monoclinic IrCuSr3O6 in C2/c, no. 15, neutral vacancy on the strontium sublattice (V_Sr), site 8f at 0.19 0.42 0.38, Sr-rich by r2SCAN -> formation energy without structural relaxation 6.95 eV, variation of the total magnetic moment 0.0 μ_B
orthorhombic AlGaO3(0 1 0) surface in Pna2_1, no. 33, 2 O termination above Ga by r2SCAN -> energy of filled surface states above the top of the valence band 0.88 eV, unoccupied surface-state depth (Ec − Ess) 0.28 eV, half the trace of the surface stress tensor (tensile positive) 1.8 N/m